Within PBEsol+DMFT, tetragonal Cu2Fe5V [I4/mmm, #139] is found to have a largest persistent d-electron local moment in the paramagnet of 1.551 Bohr magnetons, a max. d-shell μ_inst of 2.240 Bohr magnetons and a quasiparticle mass enhancement of 3.154. Within PBEsol+D3(BJ), C4Te6 [P21/c] (remark: doubtful) is found to have a hole effective mass (harmonic mean over directions) of 1.139 m₀. cubic PbFeBa2O6 [Fm-3m, #225] was studied in DFT-r2SCAN (remark: not the ground state), where its a equals 8.215 Å, its crystal density equals 7.591 g/cm3, its average nearest-neighbor distance ⟨dNN⟩ equals 2.151 Å, its shortest center-to-vertex distance in the Pb coordination polyhedron equals 2.176 Å and its maximum distance from Pb to its first-shell neighbors equals 2.176 Å. rhombohedral In2Ta3S6 [R32, #155] was studied in AM05, where its average DOS within approximately ±0.4 eV of the Fermi level equals 0.262 states/eV per atom. orthorhombic B4NP2As [Pmm2, #25] was studied in SevenNet-l3i5+D3(BJ) (machine-learned potential), where its formation enthalpy equals 0.2 eV atom⁻¹. Within PBE0, orthorhombic ZnSiN2 [Pna21] is found to have a computed band-gap energy of 5.6 eV. trigonal NiFeCl6 [P-31m, #162] was studied in rev-vdW-DF2 (remark: doubtful), where its V/N equals 21 A^3/atom. Within DFT-PBEsol, orthorhombic Cd2Zn2S3Se [Pmm2, #25] is found to have a V/N of 23 A^3/atom. CoAg3 [Pm-3m] was studied in optB88-vdW, where its B0 equals 103 GPa. V2MoTe6 [P-6m2] was studied in DFT-HSE06, where its highest spin moment of any atom equals 1.475 Bohr magnetons. Within DFT-r2SCAN, orthorhombic GaNiAu4 [Cmmm, #65] is found to have a formation enthalpy of -0.1 eV atom⁻¹. Within DFT-HSE06, orthorhombic MnZnO2F2 [Cmmm, #65] (remark: doubtful: it includes the strain energy of another functional's geometry) is found to have a formation enthalpy of -1.7 eV atom⁻¹.